compound & symmetry & system & method & remark & result \\
\hline
tetragonal Zr$_4$PtSi & P4/mcc & - & DFT-PBEsol & - & volume 19.4 Å3/atom \\
tetragonal CaPtAl & P4/nmm & (100) facet, 10.5-Å-thick slab & AM05 & doubtful: it includes the strain energy of another functional's geometry & surface formation energy 1.23 J m-2 \\
monoclinic NaH$_3$Co$_2$Mo$_2$O$_{10}$ & C2/m & N$_{\mathrm{O}}$ (next to 1 Mo), 1/20 substitution & DFT (r2SCAN) & - & cell spin magnetic moment 13 μB; highest spin moment of any atom 2.743 μB \\
monoclinic Ca$_4$Cu$_2$S$_3$O$_3$ & C2 & - & DFT (r2SCAN) & doubtful: the cell and its end members may not have kept one structure & Ca$_2$CuO$_3$–Ca$_2$CuS$_3$ mixing energy (Immm endmembers as reference) 90.47 meV atom⁻¹ \\
Hf5ZrTi2N4 & P1 & F substituting for N (next to 3 Hf, 2 Ti and 1 Zr), 1 in 12 & BEEF-vdW & doubtful: it includes the strain energy of another functional's geometry & substitutional energy 0.60 eV \\
rhombohedral Cd$_7$S$_6$Se & R3m & H$_{\mathrm{i}}^{0}$, 42-atom supercell, elemental reference states & DFT-PBEsol & - & defect formation energy 1.57 eV \\
monoclinic Cu$_2$ZnSiSe$_2$Te$_2$ & C2 & Ge$_{\mathrm{Si}}$, 1/4 substitution & hybrid DFT (HSE06) & - & computed largest eigenvalue gap in the neighborhood of the Fermi level 1.062 eV; computed energy gap between occupied and unoccupied states 1.062 eV \\
La2Pd6Sn & P-3 & neutral Pd interstitial, 27-atom cell & r2SCAN+SOC & doubtful: the average over energy may be far from the value at the Fermi level itself, and can even change the other way & N(E) within ~0.4 eV of E$_F$ 0.463 states/eV per atom \\
4Hb-tantalum disulfide & - & - & HSE06+D3(BJ) & - & computed VBM–CBM gap 0.00 eV \\
rhombohedral LiFePb$_2$O$_6$ & R3 & Vac$_{\mathrm{O}}^{0}$ (next to 1 Fe), 40 atoms/cell & DFT (LDA) & - & N(E) within ~0.4 eV of E$_F$ 0.338 states/eV per atom; spin polarization near the Fermi level -41.61 %; cell spin magnetic moment 8.063 μB; highest spin moment of any atom 2.582 μB \\
orthorhombic Ca$_3$Zn & Cmcm & Zr$_{\mathrm{Ca}}$ (6-fold site), 1/18 substitution & DFT-PBEsol & - & N(E) within ~0.4 eV of E$_F$ 1.099 states/eV per atom \\
hexagonal Zr$_5$Pt$_3$ & P6$_3$/mcm & Nb$_{\mathrm{Zr}}$ (8-fold site), 1/20 substitution & DFT (r2SCAN) & - & N(E) within ~0.4 eV of E$_F$ 0.916 states/eV per atom \\
orthorhombic Yb$_3$Co & Pnma & (100) facet, 7.1-Å-thick slab & HISS & - & work function Φ 2.49 eV \\
monoclinic Ti$_5$In$_2$ & C2/m & Tl$_{\mathrm{In}}$, 1/8 substitution & r2SCAN+D3(BJ)+SOC & doubtful: it includes the strain energy of another functional's geometry & substitutional energy 0.44 eV \\
BiGaO3 & P21/c & (001) surface, 3.8 Å film & SevenNet-0 (machine-learned potential) & - & surface formation energy 0.33 J m-2 \\
cubic Li$_9$NS$_3$ & Pm$\bar{3}$m & Vac$_{\mathrm{Li}}^{0}$ (8-fold site), 52-atom supercell, elemental reference states & PBEsol+D3(BJ) & - & defect formation energy 2.18 eV \\